DFT results

Crystal  Symmetry  Theory  Result
ZnPtHfMg  F-43m  GGA-PBEsol  density of electronic states g(E) within roughly 0.2 eV on either side of the Fermi level 0.450 states/eV per atom; average electron speed at the Fermi level 4.300 10⁵ m/s
RuTiCN  R-3m  HISS+SOC  density of electronic states g(E) within roughly 0.2 eV on either side of the Fermi level 0.100 states/eV per atom
InLaTe  P4/nmm  r2SCAN+SOC  density of electronic states g(E) within roughly 0.2 eV on either side of the Fermi level 0.825 states/eV per atom
Sn2CuPd3  P4/mmm  r²SCAN  density of electronic states g(E) within roughly 0.2 eV on either side of the Fermi level 0.421 states/eV per atom; ħω_p (directional average) 5.993 eV; bare in-plane plasma frequency ω_p,ab 6.169 eV; bare c-axis plasma frequency ω_p,c 5.625 eV; direction-averaged ρλ 10.44 10⁻¹⁶ Ω m²; (ρλ)_ab 9.883 10⁻¹⁶ Ω m²